formula, symmetry, theory, volume [Å³/atom]
TaNbCN, Pmm2, r²SCAN, 11